Calculated properties

O vacancy near the interface of SiO2 on the polar faces of 4H-SiC, 0.4 Å into the amorphous SiO2 from interface 2, the C face, (000-1), of 4H-SiC against SiO2, total charge 0, reaction: Si-C + H2O → Si-OH + H-C / RPBE + transition-state theory with a kT/h prefactor (remark: one path at one site in one model; not checked against measurements) / log10 of the zero-point-corrected forward rate per second (at 125 °C) 10.6 / log10 of the zero-point-corrected forward rate per second (at 400 °C) 11.8 / log10 of the zero-point-corrected reverse rate per second (at 125 °C) -26.9 / log10 of the zero-point-corrected reverse rate per second (at 400 °C) -10.4
methylated amorphous SiO2 with 2.8 × 10¹⁴ Si-CH3/cm² and 1.4 × 10¹⁴ OH/cm² (SiOCH model), triethylaluminium adsorbed on a full inhibitor layer of (dimethylamino)trimethylsilane (bound by SiMe3(NMe2) + H* → SiC3H9* + C2H7N; 0.7 per nm²), 1.45 nm² supercell / rev-vdW-DF2//r2SCAN+rVV10 (remark: not checked against measurements; one patch of a glass that a learned potential made; the slab may have a lower form) / molecular adsorption energy (negative if bound) -0.66 eV
a-HfO2 (6.7 OH/nm²), reaction Hf(NEtMe)4 → HfC12H32N4(H)* (in which the surface's O-H bond parts, with what it took from the surface in brackets; Hf(NEtMe)4 = tetrakis(ethylmethylamido)hafnium) at a full inhibitor layer of (dimethylamino)trimethylsilane (bound by SiMe3(NMe2) + H* → SiC3H9* + C2H7N; 2.5 per nm²), less one molecule per cell,, 1.19 nm² supercell / rev-vdW-DF2//r2SCAN+rVV10 (remark: not checked against measurements; crowded by its periodic images; one patch of a glass that a learned potential made) / activation barrier (from the adsorbed state) 0.74 eV
gas-phase electron-impact dissociative ionization e + RhFCl2 → RhFCl⁺ + Cl + 2e / PBE0-D3(BJ)//ωB97X-D3(BJ) (remark: not checked against measurements; a ground state's spin is unsure) / thermochemical threshold energy at 0 K 12.56 eV
second intermediate in the aqueous cleavage of the Si-Si bond of Si(SiH3)2(OH)-SiH3 (a cluster model of silicon) by HF2⁻, 4 further explicit waters, etchant at 1 mol/L, associative path; at this point: with the bond broken and a new group on the center / ωB97M-V/SMD//B3LYP-D4 / intrinsic atomic orbital charge on the central Si 1.10 e / intrinsic atomic orbital charge on the leaving Si -0.23 e / Si-F Wiberg bond order (new bond) 0.57
gaseous MoCl4 / ωB97M-V//PBE0-D3(BJ) / ground-state spin multiplicity 3
InGaZnO4 with an amorphous structure, O atom (bonded to 2 Ga and 1 Zn; 2.63 Å from the defect) at interstitial H (charge -1; as H on metal; nearest metals Zn at 1.6 Å, Zn at 1.7 Å, Zn at 3.0 Å, Ga at 3.1 Å and Zn at 3.2 Å) / r²SCAN (remark: such values missed their lab check; a learned potential made the glass; usually not the lowest form at this charge) / quadrupole coupling C_Q of ¹⁷O 5.71 MHz / field-gradient asymmetry η 0.13
amorphous Ga2O3, O atom (neighbours Ga at 1.85 Å (which has 5 O), Ga at 1.94 Å (5 O), Ga at 2.00 Å (5 O)), defect-free, quenched sample 3, 1 eV broadening, energy scale calibrated to ZnO's measured peak / LAK with a full core hole on r2SCAN geometries (remark: not checked against measurements; a learned potential made the glass) / peak cross-section of the O K-edge absorption (1st of 2 peaks) 1.38 Mb / peak cross-section of the O K-edge absorption (2nd of 2 peaks) 0.83 Mb
clean (110) surface of molybdenum, reaction Ru(EtCp)2 → Ru(EtCp)* + EtCp* (Ru(EtCp)2 = bis(ethylcyclopentadienyl)ruthenium), at a gas pressure of 10 Pa, in a 1.12 nm² simulation cell / transition-state theory on r2SCAN+rVV10 (remark: this method missed its lab check on sticking probabilities; a higher saddle may lie on the way; crowded by its periodic images; the adsorbed molecule has a nearly broken bond; with estimated vibrations) / log10 of the prefactor of the reaction from the adsorbed state in s⁻¹ (250 °C) 13.5 / log10 of the rate constant of the reaction from the adsorbed state in s⁻¹ (250 °C) 4.6
wurtzite GaN(0001) capacitor with short-circuited Pd(111) electrodes, t_FE = 8 cation layers, Pd (fcc) strained to the FE, abrupt interfaces, single domain, P pointing toward higher layer numbers / r2SCAN+rVV10 (remark: not checked against measurements) / mean cation Bader charge in cation plane 1 1.61 e / mean cation Bader charge in cation plane 2 1.62 e / mean cation Bader charge in cation plane 3 1.62 e / mean cation Bader charge in cation plane 4 1.62 e / mean cation Bader charge in cation plane 5 1.62 e / mean cation Bader charge in cation plane 6 1.62 e
boron nitride [F-43m, no. 216], antiphase boundary on (110), after lateral sliding from ideal registry, at +3% strain along the plane normal, accounting for work done against the constant tensile load / HSE06 on r2SCAN geometries (remark: not checked against measurements) / fault energy 5937 mJ/m²
amorphous InGaZnO_x (In/Ga/Zn molar ratio 4/1/1), H atom (neighbours Zn at 1.66 Å (which has 3 O), In at 2.07 Å (5 O); nearest O at 2.55 and 2.58 Å) at interstitial H (charge -1; as H on metal; nearest metals Zn at 1.7 Å, In at 2.1 Å, Ga at 2.2 Å, In at 3.2 Å and In at 3.7 Å) / r²SCAN (remark: such values missed their lab check, which had only other elements; a learned potential made the glass; usually not the lowest form at this charge; includes a lasting rearrangement of the glass) / quadrupole coupling C_Q of ²H 0.052 MHz / field-gradient asymmetry η 0.50
T-phase (P42/nmc) Hf0.5Zr0.5O2 (110) film with 6 layers of metal ions and vacuum on both sides, indices based on a 3.6 × 3.6 × 5.2 Å unit cell, layered Hf/Zr ordering, 2 adsorbed H2O per face, 26 Å² surface cell / one-shot HSE06 on r2SCAN+rVV10 orbitals and geometries (remark: the same calculation in r2SCAN+rVV10 missed its lab check; it may have no barrier to the lower form; only metastable) / surface energy (mean of both faces, relative to the crystal and free H2O at 0 K) -0.1 J/m2 / energy change from the bare film (per H2O taken up, negative if favorable) -1.586 eV
amorphous InGaZnO_x (In/Ga/Zn molar ratio 1/1/4), Ga atom (bonded to 4 O; 2.93 Å from the defect) at an O vacancy (charge 0; the missing O was bonded to 1 In, 1 Ga and 1 Zn; nearest metals In at 1.1 Å, Zn at 1.8 Å, Ga at 2.9 Å, Zn at 3.1 Å and Zn at 3.3 Å) / LAK on r2SCAN geometries (remark: such values missed their lab check; a learned potential made the glass) / quadrupole coupling C_Q of ⁷¹Ga 23.6 MHz
gas-phase dissociation GeMe3(SiH3) → GeMe3 + SiH3 / r2SCAN-D4//ωB97X-D3(BJ) (remark: not checked against measurements) / bond dissociation energy at 0 K 2.96 eV
Co-substituted W(110) with 25% Co in the first atomic layer / RPBE (remark: the added element's arrangement is assumed) / work function 4.5 eV
an extra Cs atom in amorphous Al2O3, charge +1, Fermi level at mid-gap, mean over cells' lowest sites / r2SCAN+rVV10 on r2SCAN geometries (remark: not checked against measurements; a learned potential made the glass; the glass settled further in some cells) / solution energy (against bulk Cs) -0.76 eV / solution energy (against a free Cs atom) -1.53 eV
P on Se's site beside a vacancy of Se in the same plane in free-standing monolayer 2H-WSe2 / r2SCAN+rVV10 (remark: not checked against measurements) / binding energy (positive if they attract) (between neutral defects) 0.11 eV
a stack of α-In2Se3 (fourfold side down), α-In2Se3 (fourfold side up) and α-In2Se3 (fourfold side down) (bottom to top) in AbBcA BaCcB CaAbC stacking, sites lettered from the bottom, anions in capitals / rev-vdW-DF2 with spin-orbit coupling (remark: not checked against measurements) / valence band maximum relative to the vacuum above (at Γ) -6.376 eV / share of the valence band maximum on layer 1 from the bottom 59 % / share of the valence band maximum on layer 2 from the bottom 41 % / share of the valence band maximum on layer 3 from the bottom 0.00 % / conduction band minimum relative to the vacuum above (at Γ) -6.054 eV / share of the conduction band minimum on layer 1 from the bottom 18 %
otherwise H-covered 4H-SiC(0001) with bilayer steps, reaction SiH2(g) → SiH2* (addition to dangling bonds; the Si atom bridges the two sites) at two neighbouring atoms of a step's edge (bare C and bare C), 2.62 nm² cell / rev-vdW-DF2//r2SCAN+rVV10 (remark: r2SCAN+rVV10 missed its lab check on barriers; a lower path may exist; a spin crossing wasn't calculated; a structure isn't fully relaxed) / transition-state energy (relative to the separated reactants) -3.68 eV
hydroxylated monoclinic ZrO2(-111) with 4.5 bridging OH nm⁻², reaction O-H* + Ru(EtCp)2 → O-Ru(EtCp)* + EtCpH (Ru(EtCp)2 = bis(ethylcyclopentadienyl)ruthenium) at a full inhibitor layer of (dimethylamino)trimethylsilane (bound by SiMe3(NMe2) + H* → SiC3H9* + C2H7N; 3.0 per nm²), less one molecule per cell,, at a gas pressure of 10 Pa, in a 1.33 nm² simulation cell / transition-state theory on r2SCAN+rVV10 (remark: not checked against measurements; with estimated vibrations) / log10 of the net rate per site in s⁻¹, ignoring competing reactions (150 °C) -27.5 / log10 of the net rate per site in s⁻¹, ignoring competing reactions (250 °C) -22.6 / log10 of the net rate per site in s⁻¹, ignoring competing reactions (350 °C) -19.3
substitutional Cu at the Co site 0.7 Å below the Si-terminated CoSi2(111) surface / RPBE on rescaled rev-vdW-DF2 geometries (remark: the same calculation in rev-vdW-DF2 missed its lab check on pure metals; the thin clean slab is slightly more stable with its upper planes slid) / substitution energy (Cu taken from solid Cu, Co returned to ferromagnetic solid Co) 0.92 eV / segregation energy (from the like site 3.8 Å deep, negative if this site is favored) -0.46 eV
one Al atom on free-standing monolayer 1H-MoS2 with O in place of both S atoms of one column / HSE06+rVV10 on r2SCAN+rVV10 geometries (remark: the same calculation in r2SCAN+rVV10 missed its lab check) / binding energy (at its deepest site, against the free atom, positive if bound) 2.45 eV / energy relative to the free atom (at the transition state for passing through) 0.93 eV / energy relative to an adatom on the pristine sheet (at its deepest site) -0.77 eV / energy relative to an adatom on the pristine sheet (at the transition state for passing through) 2.61 eV
Ru(0001), with a quarter layer of O in hcp hollows (2×2), surface Ru atom (bonded to H and 9 Ru; 1.2 Å below the adsorbate-free surface's top heavy atom) beside adsorbed atomic H, coverage 0.99 per nm² / r2SCAN ΔSCF on r2SCAN+rVV10 geometries / core-level Ru 3d5/2 binding energy (from the Fermi level, calibrated to one measured line) 279.51 eV / core-level Ru 3d5/2 binding-energy shift (relative to the substrate's own line) -0.49 eV / initial-state part of the Ru 3d5/2 shift (relative to the substrate's own line) -0.41 eV / final-state (screening) part of the Ru 3d5/2 shift (relative to the substrate's own line) -0.08 eV